| Compound | Symmetry | System | Functional | Remark | Result |
|---|---|---|---|---|---|
| VPdGeSi | Pmn21 | - | PBEsol | - | compression modulus 160 GPa |
| BaHfAs2O8 | C2/m | at 8 GPa | r2SCAN | - | frequency of the lowest Γ-point optical mode (negative values denote imaginary frequencies) 60.36 cm⁻¹; average electronic part of the relative permittivity 3.296; direction-averaged n(0) 1.815 |
| GaCl2I | C2/m | - | evGW0@r2SCAN | - | calculated bandgap 5.94 eV |
| WZrSi2 | Imm2 | - | PBEsol | - | E_form -0.28 eV per atom |
| Pd3Au | I4/mmm | -1.5% biaxial strain in the (100) plane | PBEsol | - | density of states within about 0.2 eV of the Fermi energy 1.540 states/eV per atom; Fermi-surface average of vF 2.473 10⁵ m/s; strain energy 2.917 meV/atom; average in-plane stress (tensile positive) -2.244 GPa |
| trigonal ordered In0.5Al1.5NAs | P3m1 | at 10 GPa | r2SCAN | - | lattice parameter a 3.552 Å; cell parameter along the c axis 11.82 Å; theoretical density 4.803 g/cm3; nearest-neighbor distance averaged over all atoms 2.113 Å; shortest As nearest-neighbour distance 2.291 Å; distance from As to its farthest first-shell neighbor 2.368 Å |
| hexagonal BaSiTeO6 | P-6c2 | - | LDA | - | average electronic part of the relative permittivity 3.396; direction-averaged n(0) 1.843; refractive index difference ne − no -0.100 |
| tetragonal MgHg2WN4 | I-42m | - | PBEsol | doubtful: the gap is so narrow that the bands may be inverted | electron band mass 0.36 m0 |
| monoclinic ordered PtSn0.5Si0.5S | P21 | - | PET-MAD-S 1.6 (machine-learned potential) | - | E_form -0.71 eV per atom |
| orthorhombic ZrVNb2N4 | Pmm2 | - | MACE-MPA-0 (machine-learned potential) | - | compression modulus 257 GPa |
| tetragonal ordered PbS0.25Se0.5Te0.25 | P4/mmm | - | GFN1-xTB (tight binding) | - | compression modulus 99 GPa |
| monoclinic K3Al2GaSb3H3 | Cm | - | PBEsol | - | electron band mass 0.30 m0 |
| trigonal Pb4Si3C | P3m1 | - | r2SCAN | - | V/N 27.1 Å^3/atom |
| orthorhombic Sc3Ti3In2 | Amm2 | - | LDA | doubtful: it includes the strain energy of another functional's geometry | E_form -0.21 eV per atom |
| RuNi2Al3 | P4/mmm | - | PBEsol | - | density of states within about 0.4 eV of the Fermi energy 0.398 states/eV per atom |
| rhombohedral Ti3WC4 | R-3m | - | r2SCAN | - | E_form -0.81 eV per atom |
| Hf2ZrGeO8 | I-4 | - | r2SCAN | - | V/N 10.9 Å^3/atom |
| monoclinic CoPtAl2 | P21 | - | HSEsol | - | magnetic moment 0.27 μB/atom |
| tetragonal ordered CdS0.5Te0.5 | P-4m2 | +2.4% uniaxial strain along [100] | PBEsol on HSE06 bands + SOC | - | one-third of the trace of the electron mobility tensor at room temperature 641.8 cm² V⁻¹ s⁻¹; electron mobility along the stress direction at room temperature 636.3 cm² V⁻¹ s⁻¹; mean electron mobility transverse to the applied stress at room temperature 644.5 cm² V⁻¹ s⁻¹; directionally averaged hole mobility at room temperature 83.15 cm² V⁻¹ s⁻¹; 300 K mobility of holes in the loading direction 63.31 cm² V⁻¹ s⁻¹; mean hole mobility transverse to the applied stress at room temperature 93.06 cm² V⁻¹ s⁻¹ |
| monoclinic ordered Zn0.5Hg0.5O | C2/c | - | r2SCAN | - | V/N 13.2 Å^3/atom |
| TaV2MoP4 | Pmm2 | - | r2SCAN | - | V/N 14.2 Å^3/atom |
| MgHg4Se5 | R3m | on the lattice of MgCd4Se5 | PBEsol | - | frequency of the lowest Γ-point optical mode (negative values denote imaginary frequencies) 16.48 cm⁻¹ |
| monoclinic TaMoPd10 | C2/m | - | LDA | doubtful: it includes the strain energy of another functional's geometry | E_form -0.25 eV per atom |
| CrB-type nickel monoboride | - | +4.5% shear strain between [100] and [010] | r2SCAN | - | nearest-neighbor distance averaged over all atoms 1.934 Å; shortest B nearest-neighbour distance 1.783 Å; distance from B to its farthest first-shell neighbor 1.783 Å |